Calculated properties

compound; space group; functional; remark; lowest photon energy with direct absorption coefficient α_dir ≥ 1 μm⁻¹ [eV]; theoretical blueshift of the absorption onset from the bandgap [eV]; lowest photon energy with direct absorption coefficient α_dir ≥ 10 μm⁻¹ [eV]; absorption coefficient at 589 nm from direct transitions [per μm]; η_max of an ideal 0.5 μm thick solar cell (direct transitions only) [%]
Na2PbI4; Cmmm, No. 65; r2SCAN shifted to the HSE06 gap + SOC; -; 3.04; 0.13; 3.14; 0.00; 4.0
PrMoO4Cl; P21/c, No. 14; r2SCAN shifted to the HSE06 gap; 4f levels left out; 4.52; 0.48; 4.88; 0.00; 0.0
Ca3(BH4)3(BO3) (calcium borohydride borate); Cmc21, No. 36; r2SCAN shifted to the HSE06 gap; -; 7.25; 0.86; 7.86; 0.00; 0.0
C8H10I2; C2/c, No. 15; r2SCAN+rVV10 shifted to the HSE06 gap; -; 4.57; 0.20; 4.75; 0.00; 0.0
Rb2Li3Br5; C2/m, No. 12; r2SCAN+rVV10 shifted to the HSE06 gap; -; 5.80; 0.09; 6.68; 0.00; 0.0
In2WO6; P2/c; r2SCAN shifted to the HSE06 gap; -; 4.22; 0.33; 4.72; 0.00; 0.0
K-phase YSiO2N; C2/c, No. 15; r2SCAN shifted to the HSE06 gap; -; 6.25; 0.48; 6.66; 0.00; 0.0
PbInClF2; P21/m; r2SCAN+rVV10 shifted to the HSE06 gap; -; 3.47; 0.29; 3.59; 0.00; 1.3
KFe(HPO3)2; P63mc, No. 186; r2SCAN+U shifted to the HSE06 gap; -; 3.94; 0.19; 4.22; 0.00; 0.1
Na2Eu(CO3)F3; Pbca, No. 61; r2SCAN shifted to the HSE06 gap; -; 3.08; 0.00; 3.08; 0.00; 2.8
HoTaO4; C2/c; r2SCAN shifted to the HSE06 gap; 4f levels left out; 6.03; 0.28; 6.27; 0.00; 0.0
Rb3PaO4; Cmmm; r2SCAN shifted to the HSE06 gap; -; 4.80; 0.93; 5.38; 0.00; 0.0
Li2Ca3Cl8; Cmce, No. 64; r2SCAN+rVV10 shifted to the HSE06 gap; -; 7.31; 0.37; 7.67; 0.00; 0.0
CaLaNpO6; P-31c, No. 163; r2SCAN shifted to the HSE06 gap; -; 3.28; 0.27; 4.16; 0.00; 2.0
K3Ba2PaS6; C2/m; r2SCAN+rVV10 shifted to the HSE06 gap; -; 3.63; 0.29; 3.68; 0.00; 1.0
FrYSe2; R-3m; r2SCAN+rVV10 shifted to the HSE06 gap; -; 3.14; 0.53; 3.31; 0.00; 2.8
NaH2As3O9; P-1, No. 2; r2SCAN shifted to the HSE06 gap; -; 5.34; 0.29; 5.97; 0.00; 0.0
BaZr(BO3)2 (barium zirconium borate); R-3, No. 148; r2SCAN shifted to the HSE06 gap; -; 6.50; 0.45; 6.67; 0.00; 0.0
Cs4InBr5; I4, No. 79; r2SCAN+rVV10 shifted to the HSE06 gap; -; 4.05; 0.04; 4.05; 0.00; 0.0
BaReO4F; C2/m, No. 12; r2SCAN shifted to the HSE06 gap; -; 5.58; 0.05; 5.66; 0.00; 0.0
KPuO2(CO3); P63/mmc, No. 194; r2SCAN shifted to the HSE06 gap; -; 5.56; 1.02; 7.30; 0.00; 0.0
AgAl2OCl5; Pbca, No. 61; r2SCAN shifted to the HSE06 gap; -; 5.67; 0.69; 6.72; 0.00; 0.0
TlY(BO3)2; R-3; r2SCAN shifted to the HSE06 gap; -; 4.63; 0.69; 4.91; 0.00; 0.0
Li2SnP2O7; P-1; r2SCAN shifted to the HSE06 gap; -; 5.46; 0.11; 5.72; 0.00; 0.0
BaSr5O6; C2/m, No. 12; r2SCAN shifted to the HSE06 gap; -; 4.52; 0.08; 5.09; 0.00; 0.0
Ca3YRhO6; R-3c, No. 167; r2SCAN shifted to the HSE06 gap; -; 4.25; 0.12; 4.46; 0.00; 0.0
Ca2FeAlO5 (tetracalcium aluminoferrite); Pnma, No. 62; r2SCAN+U shifted to the HSE06 gap; -; 4.01; 0.39; 4.41; 0.00; 0.0
BaAl2O4 (barium aluminate); Pnma, No. 62; r2SCAN shifted to the HSE06 gap; -; 4.45; 0.07; 6.36; 0.00; 0.0
CdTiO3 (cadmium titanate); Pmc21, No. 26; r2SCAN shifted to the HSE06 gap; -; 4.16; 0.19; 4.33; 0.00; 0.0
RbFeF4 (rubidium tetrafluoroferrate(III)); Pbcm, No. 57; r2SCAN+U shifted to the HSE06 gap; -; 5.08; 0.20; 5.68; 0.00; 0.0
CsK(BF4)2; R-3m, No. 166; r2SCAN shifted to the HSE06 gap; -; 11.04; 0.66; 11.50; 0.00; 0.0
Li2CoAlO4; C2/m, No. 12; r2SCAN+U shifted to the HSE06 gap; -; 4.78; 0.23; 4.85; 0.00; 0.0